compound, space group, system, method, remark, result
CHOH adsorbed on Rh(111) precovered with 1.9 (MeCp) per nm², -, 1.57 nm² cell, RPBE//rev-vdW-DF2, the same calculation in rev-vdW-DF2 missed its lab check on clean surfaces, "formation energy relative to CH₄(g), H₂O(g) and H₂(g) 2.07 eV"
Co, Fm-3m, Cd on Co's site, RPBE, this method missed its lab check, "hydrostatic strain-induced shift in formation energy at ΔV/V = -1.5% 161 meV; hydrostatic strain-induced shift in formation energy at ΔV/V = +1.5% -156 meV; formation energy shift under -2% in-plane biaxial strain on (111) 320 meV; formation energy shift under +2% in-plane biaxial strain on (111) -296 meV; formation energy change ΔE_form (uniaxial stress ∥ [100], -1% strain) 28 meV; formation energy change ΔE_form (uniaxial stress ∥ [100], +1% strain) -29 meV"
4H-SiC, P63mc, "N on C's site next to interstitial N, in its lowest form at each charge", HSE06, the pair may not be bound; not checked against measurements, "ΔEf (q = +2, EF = E_VBM) at a hydrostatic volume change ΔV/V0 = -1.5% 166 meV; ΔEf (q = +2, EF = E_VBM) at a hydrostatic volume change ΔV/V0 = +1.5% -159 meV; formation energy at -2% (001) biaxial strain relative to the unstrained crystal, charge state +2, Fermi level at the valence band maximum 524 meV; formation energy at +2% (001) biaxial strain relative to the unstrained crystal, charge state +2, Fermi level at the valence band maximum -231 meV; change in defect formation energy at -1% strain under uniaxial stress along [100] for charge state +2, most favorable orientation, Fermi level at the VBM 131 meV; change in defect formation energy at +1% strain under uniaxial stress along [100] for charge state +2, most favorable orientation, Fermi level at the VBM -76 meV"
amorphous In-Ga oxide (In:Ga = 2:1), -, "In atom (bonded to 6 O; to 7 O without the defect; 2.16 Å from the defect) at an O vacancy (charge +2; the missing O was bonded to 2 In and 1 Ga; nearest metals Ga at 2.0 Å, In at 2.2 Å, In at 2.6 Å, In at 3.0 Å and Ga at 3.4 Å)", r2SCAN, "such values missed their lab check, which had only other elements; a learned potential made the glass", nuclear quadrupole interaction constant C_Q(¹¹⁵In) -185 MHz; asymmetry ηQ of the quadrupole coupling tensor 0.43
formation of InF(NH₂)₂(NH₃) and In(NH₂)₃(NH₃) from HF and In(NH₂)₂(NH₃)(NHIn(NH₂)₂(NH₃)) in an aqueous medium, -, "purely implicit solvation in pure water, undissociated molecules at 1 M", DLPNO-CCSD(T)/CBS//B3LYP-D4 plus ωB97M-V/SMD solvation, checked against only a few measurements; the continuum hydrates HF too weakly, Gibbs free energy of reaction at 25 °C -69.7 kJ mol⁻¹
diamond-cubic germanium, -, "Ga–S defect pair (GaGe–SGe), at the measured lattice, charge 0, spin 1/2, about C3v symmetry, nucleus: S with 3 Ge at 2.48 to 2.49 Å and 1 Ga at 2.52 Å, part of the defect, 2.48 Å from the atom with the most spin", PBEsol on HSE06 geometries, the cell is far too small for this state; sensitive to the k-mesh, CQ(³³S) 7.68 MHz; spin-up minus spin-down electron count in the atom's Voronoi cell 0.049 electrons
gaseous WF3(OH), -, name: trifluoro(hydroxo)tungsten, binary-encounter-Bethe (BEB) theory on G0W0 levels//ωB97X-D3(BJ), not checked against measurements, total ionization cross section at an incident electron energy of 70 eV 9.80 Å²; total ionization cross section at an incident electron energy of 100 eV 10.2 Å²; total ionization cross section at an incident electron energy of 200 eV 9.02 Å²; total ionization cross section at an incident electron energy of 500 eV 5.81 Å²; total ionization cross section at an incident electron energy of 1000 eV 3.66 Å²
reaction ScCp2Cl(g) + 5/2 SiH3N(CH3)2(g) → ScSi(s) + 25/4 C2H4(g) + SiH3Cl(g) + 5/2 HCN(g) + 1/2 SiH4(g), -, -, r2SCAN+rVV10//rev-vdW-DF2, "this method missed its lab check, putting depositions too far uphill", "electronic energy of reaction 9.08 eV; free energy change of the reaction at 200 °C, 1 bar of each gas 3.60 eV; free energy change of the reaction at 300 °C, 1 bar of each gas 2.56 eV; free energy change of the reaction at 400 °C, 1 bar of each gas 1.53 eV"